Simulation summary

ZnAlPS (space group R3m)
functional: DFT (r2SCAN)
average Bader volume of Zn: 13.8 Å3
average Bader volume of Al: 5.9 Å3
average Bader volume of P: 32.9 Å3
average Bader volume of S: 27.5 Å3

Tm₆SeO₁₂ (space group R3̄)
functional: DFT (r2SCAN)
ab-plane hole mass: 2.9 m₀
hole effective mass along the c axis: 8.3 m₀